## Y₄SeS₃ (Pm-3m)
r²SCAN results
volume: 21.8 Å3/atom